| compound | case | method | remark | length of the newly formed O-Hf bond in the product [Å] |
|---|---|---|---|---|
| chlorinated (-111) facet of m-HfO2 carrying 9.2 Cl per square nanometre | ligand transfer Cl* + Sn(acac)2 → acac* + SnCl(acac), which hands acac to a top Hf atom (originally bonded to 4 O and 3 Cl), 1.31 nm² slab cell | r²SCAN+rVV10 | a far lower form of the product probably exists; includes the strain of a crowded layer | 2.11 |